OsSe2Br12 [C2/m]
functional: HSE12s
calculated band gap: 1.47 eV

ordered Mg0.25Hg0.5Zn0.25Te [I-4]
functional: vdW-DF-C09
elastic constant C13: 43.14 GPa
elastic constant C33: 60.23 GPa
elastic constant C44: 18.55 GPa
Poisson's ratio (Hill average): 0.376
longitudinal speed of sound in a polycrystal: 3.226 km/s
transverse speed of sound in a polycrystal: 1.440 km/s